DFT results

β-W(111) surface, 8.4-Å-thick slab by PET-MAD-S 1.6 (machine-learned potential) => surface energy 3.86 J/m2; vs experiment: W (Im-3m): mean surface energy = 3 J/m²